r²SCAN+U gives Ca5MnO6 in C2/m, #12 a TMF of 1.3 K, a paramagnetic Curie temperature θp of -1.8 K, a spin-wave bandwidth of 0.16 meV, a maximum spin wave speed c_max of 0.15 km s⁻¹ and a min. magnon speed of 0.00 km s⁻¹. r2SCAN gives Rb2CrH5 in P4/mmm, #123 a 11 component of the elastic stiffness tensor in Voigt notation of 41.2 GPa, a 12 component of the elastic stiffness tensor in Voigt notation of 3.9 GPa, a 13 component of the elastic stiffness tensor in Voigt notation of 9.8 GPa, a 33 component of the elastic stiffness tensor in Voigt notation of 59.0 GPa, a 44 component of the elastic stiffness tensor in Voigt notation of 15.9 GPa and a 66 component of the elastic stiffness tensor in Voigt notation of 6.4 GPa. r²SCAN shifted to the HSE06 gap predicts that K6NpO6 in R-3 has a static index of refraction (electronic only) of 1.72, a high-frequency dielectric constant of 2.95, a n at 589 nm of 1.75, an optical anisotropy Δn in the long-wavelength limit of 0.010, a birefringence Δn at 589 nm of 0.011 and an Abbe number (νd) of 34. r2SCAN predicts that Na6CdO4 in P42/nmc, #137 has an electron DOS effective mass of 0.35 m0, a conduction-band effective DOS at room temperature of 5.2e+18 cm⁻³, a CB1–CB2 separation of 2.38 eV, a valence-band hole effective mass of 10 m0, a hole density-of-states effective mass of 21 m0 and a valence-band effective DOS at room temperature of 2.4e+21 cm⁻³.